formula  case  theory  remark  result
monoclinic HfO<sub>2</sub>  Ti<sub>Hf</sub>-S<sub>O</sub> complex, in its lowest form at each charge  DFT-HSE06  its two charges lie on unlike sites or axes; not checked against measurements  charge-state transition level (2−/1−) referenced to the VBM 5.24 eV; shift per unit pressure of the (-1/-2) defect level measured from the valence band edge, E<sub>T</sub> − E<sub>V</sub> -7 meV/GPa; pressure coefficient of E<sub>C</sub> − ε(-1/-2) 8 meV/GPa
bulk diffusion of P in Ru  -  DFT-r2SCAN  this method missed its lab check  excess energy of P on a substitutional site over the most favorable P configuration there 0.00 eV; energy of the P_Ru–V_Ru pair relative to the most stable P state there 2.30 eV; ΔE<sub>int</sub> for P (interstitial or interstitialcy, relative to the most stable P state there) 3.06 eV
amorphous In-Ga-Zn oxide (In:Ga:Zn = 5:1:3)  Zn atom (bonded to 4 O at 1.90 to 2.09 Å), defect-free, quenched sample 6  DFT-r2SCAN  such values missed their lab check; a learned potential made the glass  ⁶⁷Zn quadrupolar coupling constant C_Q 27.3 MHz; η<sub>Q</sub> 0.76
a-InGaZnO (In:Ga:Zn = 3:1:2)  In atom (bonded to 5 O and 1 H; to 6 O without the defect; 2.18 Å from the defect) at interstitial H (charge -1; as H on metal; nearest metals Zn at 1.7 Å, In at 1.9 Å, In at 2.2 Å, In at 2.8 Å and In at 3.2 Å)  HSE06 on r2SCAN geometries  such values missed their lab check, which had only other elements; a learned potential made the glass; usually not the lowest form at this charge  C_Q(¹¹⁵In) 306 MHz
a-InGaZnO (In:Ga:Zn = 2:1:3)  In atom (neighbours O at 2.07, 2.07, 2.12, 2.13 and 2.19 Å; nearest metal Zn at 2.92 Å; 2.51 Å from the defect) at interstitial H (charge +1; as a hydroxyl; nearest metals Ga at 2.5 Å, In at 2.5 Å, Ga at 2.8 Å, Zn at 2.9 Å and In at 2.9 Å)  HSE06 ΔSCF on r2SCAN geometries  not checked against measurements; a learned potential made the glass; without the cell's charged background, about 0.2 eV higher per unit of positive charge  In 3d XPS binding energy shift vs. the mean over In atoms in the defect-free film 0.14 eV
diffusion of Si along the fcc Rh Σ5 (210)[001] symmetric tilt GB  -  DFT-PBEsol  the same calculation in r2SCAN missed its lab check  excess energy of Si on a substitutional site over the most favorable Si configuration there 0.00 eV; energy of the Si_Rh–V_Rh pair relative to the most stable Si state there 1.22 eV; ΔE<sub>int</sub> for Si (interstitial or interstitialcy, relative to the most stable Si state there) 0.09 eV
Si diffusion along the coincidence interface of Rh(111) with Si-terminated 3C-SiC(111)  matched at 4:3 surface cells, rotated by 30°, SiC strained by 0.7% and 0.7%  RPBE  the same calculation in r2SCAN missed its lab check; an idealized interface  excess energy of Si on a substitutional site over the most favorable Si configuration there 0.00 eV; energy of the Si_Rh–V_Rh pair relative to the most stable Si state there 1.29 eV; ΔE<sub>int</sub> for Si (interstitial or interstitialcy, relative to the most stable Si state there) 1.75 eV
Hf<sub>2</sub>Si<sub>2</sub>O<sub>5</sub>N<sub>2</sub> with an amorphous structure  reaction Hf-N + H2 → Hf-H + H-N of one molecule with one Hf-N bond, at one 2.05 Å bond picked for a low transition state, with the attacked Hf bonded to 4 O and 1 N, and the leaving N to 1 Si and 2 Hf at angles of 99° and 122° to the bond  PBE0-D3(BJ) on r2SCAN+rVV10 geometries  a learned potential made the glass  computed electronic gap of the cell at k = 0 before the gas molecule enters 5.32 eV; computed E<sub>g</sub>(Γ) of the cell in the reactant complex 5.26 eV